Simulation summary

rev-vdW-DF2 gives the reaction MoHCp(CO)3(g) + 10/3 O3(g) → Mo(s) + 5 CO2(g) + 3 CO(g) + 3 H2(g) (remark: this method missed its lab check, putting depositions too far uphill) an electronic reaction energy of -21.84 eV, a reaction free energy with each gas at 1 bar (200 °C) of -26.46 eV, a reaction free energy with each gas at 1 bar (300 °C) of -27.33 eV and a reaction free energy with each gas at 1 bar (400 °C) of -28.20 eV.